First-principles data

TASK predicts that CdMgO6Zn4 in P3m1 has a hole effective mass (harmonic mean over directions) of 1.092 m₀.
DFT (PBEsol) predicts that Ba2O5W in Pnma (+2% uniaxial deformation along [001]) has an E_strained − E_unstrained of 2.240 meV per atom and a uniaxial stress (tension positive) of 2.386 GPa.
rVV10 gives BiGeTe3 in R-3 (in the SiBiTe3 lattice) a min. optical phonon freq. at Γ (imag. as negative) of 26.35 1/cm.
PET-OMAD-S+D3(BJ) (machine-learned potential) predicts that Hg2MgS6Zn3 in P3m1 has a C44 of 16.98 GPa, a Poisson's ratio (Hill) of 0.365, a polycrystalline P-wave velocity of 4.271 km/s, an aggregate shear-wave velocity VS of 1.966 km/s and a Debye characteristic temperature from elastic data of 239.0 K.
r²SCAN+SOC gives AuCaSiZn2 in I4mm (-3.6% uniaxial deformation along [100]) a DOS near EF (about ±0.2 eV) of 0.318 states/eV per atom, an E_strained − E_unstrained of 8.647 meV per atom and a uniaxial stress (tension positive) of -3.649 GPa.
hybrid DFT (HSE06) predicts that HfOsP in P-62m (remark: doubtful: it includes the strain energy of another functional's geometry) has a ΔEf of -1.02 eV atom⁻¹.
hybrid DFT (HSE06) gives GeP6Si2Zn3 in C2 a cell volume per atom of 19.4 A^3/atom.
MS2 gives La3ZnCdSn2 in Imm2 a calculated band-gap energy of 0.00 eV.
LDA (VWN) gives LiTe2Y in R-3m a conduction-band effective mass of 0.40 m₀.
hybrid DFT (HSE06) gives Cd3SSe4Sn2 in R3m (remark: doubtful) a calculated smallest direct gap of 1.004 eV.
DFT (PBEsol) gives HfWTi2C4 in R3m a bulk modulus B0 of 290 GPa.
hybrid DFT (HSE06) predicts that Al2SiTe in I-42d (under +1.5% shear between [001] and [100]) (remark: without LO-TO splitting) has a highest-frequency Γ mode without LO–TO splitting of 475 1/cm.